DFT results

formula & space group & system & functional & result & lab value \\
\hline
Cu$_2$SnPS$_4$F & P2$_1$, monoclinic & - & r²SCAN+rVV10 & mass density 3.86 g/cm^3; energy relative to competing phases 93 meV per atom; cohesive energy 3.82 eV per atom & - \\
SnVO3F & Pmn21 & - & r²SCAN+rVV10 & mass density 5.71 g/cm^3; energy relative to competing phases 34 meV per atom; cohesive energy 5.42 eV per atom & - \\
K$_2$Sr$_3$Si$_8$ & P1, triclinic & no spin & r2SCAN & mass density 2.43 g/cm^3; cohesive energy 3.66 eV per atom & - \\
MnScVO$_5$ & C2/c, monoclinic & - & r²SCAN+U & mass density 3.61 g/cm^3; energy relative to competing phases 43 meV per atom & - \\
full-Heusler Rh$_2$MnSn & - & - & r2SCAN & mass density 10.31 g/cm^3; cohesive energy 4.94 eV per atom; density of states at the Fermi energy 0.29 per eV per atom & - \\
Co$_{13}$O$_{16}$ & R$\bar{3}$m, rhombohedral & - & r²SCAN+U & mass density 6.15 g/cm^3; energy relative to competing phases 137 meV per atom & - \\
Tl$_4$Ca$_3$O$_9$ & Cm, monoclinic & - & r2SCAN & mass density 8.01 g/cm^3; energy relative to competing phases 1 meV per atom; cohesive energy 4.22 eV per atom & - \\
Ti4Ni3Sn4 & P-43m & - & r2SCAN & mass density 6.97 g/cm^3; energy relative to competing phases 115 meV per atom; cohesive energy 4.58 eV per atom; density of states at the Fermi energy 0.12 per eV per atom & - \\
NiTi$_2$Te$_5$ & P6$_3$/mmc, hexagonal & - & r²SCAN+rVV10 & mass density 6.69 g/cm^3; energy relative to competing phases 141 meV per atom; cohesive energy 3.95 eV per atom; density of states at the Fermi energy 0.61 per eV per atom & - \\
Ni2BeSi2 & P3m1 & - & r2SCAN & mass density 5.35 g/cm^3; cohesive energy 4.91 eV per atom; density of states at the Fermi energy 0.223 per eV per atom & - \\
FeHfNS$_2$ & C2/m, monoclinic & - & r²SCAN+rVV10 & mass density 6.21 g/cm^3; energy relative to competing phases 96 meV per atom; cohesive energy 5.72 eV per atom & - \\
CoO & P42/mnm & - & r²SCAN+U & mass density 4.97 g/cm^3; energy relative to competing phases 37 meV per atom & CoO (halite, Fm-3m): density 6.45 g/cm³ (calculated from molar volume) \\
TiTa$_3$N$_4$ & Pm$\bar{3}$m, cubic & - & r2SCAN & mass density 12.95 g/cm^3; energy relative to competing phases 265 meV per atom; cohesive energy 7.20 eV per atom; density of states at the Fermi energy 0.42 per eV per atom & - \\
Ta$_2$RhZn & P4mm, tetragonal & - & r2SCAN & mass density 13.88 g/cm^3; energy relative to competing phases 65 meV per atom; cohesive energy 6.03 eV per atom; density of states at the Fermi energy 0.50 per eV per atom & - \\
AuCrF$_7$ & P$\bar{1}$, triclinic & - & r²SCAN+U+rVV10 & mass density 5.48 g/cm^3 & - \\
ZnNbF$_6$ & P2$_1$, monoclinic & - & r2SCAN & mass density 4.43 g/cm^3; energy relative to competing phases 70 meV per atom; cohesive energy 4.59 eV per atom & - \\
MnScMoO4 & Imma & - & r²SCAN+U & mass density 4.97 g/cm^3; energy relative to competing phases -6 meV per atom & - \\
D022-TiGa$_3$ & I4/mmm, tetragonal & no spin & r2SCAN & mass density 6.91 g/cm^3; cohesive energy 3.70 eV per atom; density of states at the Fermi energy 0.328 per eV per atom & - \\
SrAgNbO$_4$ & C2/c, monoclinic & - & r2SCAN & mass density 5.20 g/cm^3; energy relative to competing phases 71 meV per atom; cohesive energy 5.68 eV per atom & - \\
CsCuPo3Se & P212121 & - & r²SCAN+rVV10 & mass density 7.25 g/cm^3; energy relative to competing phases 107 meV per atom; cohesive energy 2.85 eV per atom & - \\
Mg2Ti(CN2)N2 & P-3m1 & - & r²SCAN+rVV10 & mass density 3.43 g/cm^3; energy relative to competing phases 30 meV per atom; cohesive energy 5.61 eV per atom & - \\
NbPdZn$_2$ & P4/nmm, tetragonal & - & r2SCAN & mass density 9.08 g/cm^3; energy relative to competing phases 120 meV per atom; cohesive energy 3.64 eV per atom; density of states at the Fermi energy 0.51 per eV per atom & - \\
Y$_2$WN$_4$ & Fd$\bar{3}$m, cubic & no spin & r2SCAN & mass density 6.99 g/cm^3; cohesive energy 6.34 eV per atom & - \\
CoAl$_2$Si & C2/m, monoclinic & - & r2SCAN & mass density 4.27 g/cm^3; energy relative to competing phases 76 meV per atom; cohesive energy 4.42 eV per atom; density of states at the Fermi energy 0.29 per eV per atom & - \\
YTa$_3$N$_6$ & P2$_1$/c, monoclinic & - & r2SCAN & mass density 9.67 g/cm^3; energy relative to competing phases 11 meV per atom; cohesive energy 7.10 eV per atom & - \\
Cs$_2$Cr$_3$H$_{10}$ & C2/m, monoclinic & - & r2SCAN & mass density 3.35 g/cm^3; cohesive energy 2.48 eV per atom; density of states at the Fermi energy 0.048 per eV per atom & - \\
SrCuIn$_5$ & P4/mmm, tetragonal & - & r2SCAN & mass density 6.91 g/cm^3; energy relative to competing phases 71 meV per atom; cohesive energy 2.77 eV per atom; density of states at the Fermi energy 0.46 per eV per atom & - \\
Cu$_2$GeO$_5$ & P1, triclinic & - & r2SCAN & mass density 4.62 g/cm^3; energy relative to competing phases 53 meV per atom; cohesive energy 4.25 eV per atom; density of states at the Fermi energy 0.03 per eV per atom & - \\
Pd5Te3 & P-43m & - & r²SCAN+rVV10 & mass density 9.29 g/cm^3; energy relative to competing phases 231 meV per atom; cohesive energy 3.86 eV per atom; density of states at the Fermi energy 0.62 per eV per atom & - \\
Ti$_{10}$NbW$_2$MoN$_{14}$ & P1, triclinic & - & r2SCAN & mass density 7.51 g/cm^3; energy relative to competing phases 95 meV per atom & - \\
Y$_6$Co$_3$Ni & Pmn2$_1$, orthorhombic & - & r2SCAN & mass density 5.52 g/cm^3; energy relative to competing phases 59 meV per atom; cohesive energy 4.45 eV per atom; density of states at the Fermi energy 0.80 per eV per atom & - \\
FeSn$_2$Sb & I4$_1$/acd, tetragonal & - & r2SCAN & mass density 7.42 g/cm^3; energy relative to competing phases 184 meV per atom; cohesive energy 3.26 eV per atom; density of states at the Fermi energy 0.51 per eV per atom & - \\